HfTaC2(10-10) surface (#166), 3.7 Å film by PBE => computed band gap 0.00 eV
IrPdGe(100) surface (#129), 5.8 Å film by r2SCAN (remark: doubtful: it includes the strain energy of another functional's geometry) => surface energy 1.58 J/m²
Hg3Zn3Se3Te2S (#157) by PBE+D3(BJ) => elastic Debye temperature 173.1 K
Hf3TiS4Se4 (#156), V_Se^{0} defect (site 3 of 4), 48-atom cell, from the pure elements by PBE (remark: doubtful: it includes the strain energy of another functional's geometry) => formation energy 1.80 eV
bulk Janus 3R-MoSSe by LDA => hole mass (harmonic mean over directions) 0.760 m_e
Ti2IrPdSi4 (#6), V_Pd^{0} defect, 32-atom cell by r2SCAN => density of states within about 0.4 eV of the Fermi level 0.443 states/eV per atom
In7As4Sb3 (P1) by r2SCAN => lattice constant a 6.312 Å, lattice constant b 7.707 Å, lattice constant c 9.972 Å
thallium antimony ditelluride (TlSbTe2) (#166), (11-20) facet, 9.0 Å film by PBE => ionization energy 4.60 eV